Computed values

Within r²SCAN, the (10-11) surface of IrSn4 (P3121) (ending in 3 Sn (out of 4 Sn) over Sn) is found to have a work function of 4.23 eV.